Within rev-vdW-DF2, CHC(C)CH(O)CC* → CHC(C)CHO* + C2* on Ir(100) is found to have a C–C separation in the transition state of the bond undergoing scission of 2.17 angstrom, an abs(ν_imag) at the TS, rigid slab of 220 cm⁻¹, a q_ads(TS), net Bader charge of -1.29 e and a change in forward activation energy on including zero-point energy of -0.03 eV.